Computed values

1. (02-21)-oriented rhombohedral Mg3Fe8Cd surface (R3m): DFT-r2SCAN specific surface energy 1.70 J/m2
2. Al2SnCl8 (C2/c), (11-1) surface: r2SCAN+rVV10 specific surface energy 0.15 J/m2